Calculated properties

## Mo₃S₅Te, P replacing S (site 3 of 5) in a sheet, site fraction 1/15
GGA-PBEsol results
net spin magnetic moment per cell: 1 Bohr magnetons
max. atomic spin moment ms: 0.205 Bohr magnetons

## Cd₂ZnSSe₂ in Pm, neutral Cd vacancy (site 2 of 4), 48-atom simulation cell
PBEsol+D3(BJ) results
remark: doubtful
net spin magnetic moment per cell: 0.295 Bohr magnetons
max. atomic spin moment ms: 0.039 Bohr magnetons

## Rb₂NaCrCl₆ in Fm3̄m, Ti replacing Cr, site fraction 1/4
r²SCAN results
net spin magnetic moment per cell: 9.999 Bohr magnetons
max. atomic spin moment ms: 2.955 Bohr magnetons

## SiGe in R3, neutral Ge vacancy (site 3 of 4), 48-atom cell
r²SCAN results
remark: doubtful
net spin magnetic moment per cell: 0.250 Bohr magnetons
max. atomic spin moment ms: 0.031 Bohr magnetons

## CaSiF6 in Fm-3m, neutral Ca vacancy, 32-atom cell
TASK results
net spin magnetic moment per cell: 2 Bohr magnetons
max. atomic spin moment ms: 0.202 Bohr magnetons

## LiNbO3-type magnesium titanium trioxide, Na replacing Ti, site fraction 1/8
LAK results
net spin magnetic moment per cell: 3 Bohr magnetons
max. atomic spin moment ms: 0.628 Bohr magnetons

## In₂GaAl₅N₈ in Cm, neutral N vacancy (site 8 of 8), 32-atom simulation cell
DFT-LDA results
remark: doubtful
net spin magnetic moment per cell: 0.464 Bohr magnetons
max. atomic spin moment ms: 0.139 Bohr magnetons

## MgCd₄S₅ in Cm, Cl replacing S (site 2 of 5), site fraction 1/15
WC results
remark: doubtful
net spin magnetic moment per cell: 0.225 Bohr magnetons
max. atomic spin moment ms: 0.019 Bohr magnetons